Computed values

| Crystal | Symmetry | Method | Calculated band gap [eV] |
|---|---|---|---|
| CsPbIrH6 | P3m1 | DD-RSH-CAM | 3.72 |